{"formula": "ZnGeO₃", "sg": "Amm2", "xc": "r2SCANh", "remark": "doubtful: it includes the strain energy of another functional's geometry", "relative energy E_rel (reference: R-3 structure) [meV per atom]": 76.94}